formula	space group	system	method	result
bixbyite scandium sesquioxide	-	Be on the Sc site, Wyckoff position 24d, coordinated by 6 O at an average distance of 2.12 Å	DFT (r2SCAN)	r_min(Be–O), charge state q = +3 1.60 Å; off-centre displacement of the Be atom at charge +3 0.83 Å; r_min(Be–O), charge state q = +2 1.62 Å; off-centre displacement of the Be atom at charge +2 0.72 Å; r_min(Be–O), charge state q = +1 1.64 Å; off-centre displacement of the Be atom at charge +1 0.66 Å
ferroelectric LiTaO3	R3c	Be on Li's site	DD-RSH-CAM	r_min(Be–O), charge state q = +1 1.63 Å; off-centre displacement of the Be atom at charge +1 0.54 Å; r_min(Be–O), charge state q = 0 1.59 Å; off-centre displacement of the Be atom at charge 0 0.56 Å
A-lanthanum sesquioxide	-	Be on the La site	DD-RSH-CAM	r_min(Be–O), charge state q = +3 1.61 Å; off-centre displacement of the Be atom at charge +3 0.99 Å; r_min(Be–O), charge state q = +2 1.61 Å; off-centre displacement of the Be atom at charge +2 1.00 Å; r_min(Be–O), charge state q = +1 1.58 Å; off-centre displacement of the Be atom at charge +1 1.09 Å
cubic strontium titanium trioxide	Pm-3m	Be on the Ti site	DD-RSH-CAM	r_min(Be–O), charge state q = +2 1.59 Å; off-centre displacement of the Be atom at charge +2 0.81 Å; r_min(Be–O), charge state q = +1 1.60 Å; off-centre displacement of the Be atom at charge +1 0.76 Å; r_min(Be–O), charge state q = -2 1.58 Å; off-centre displacement of the Be atom at charge -2 0.84 Å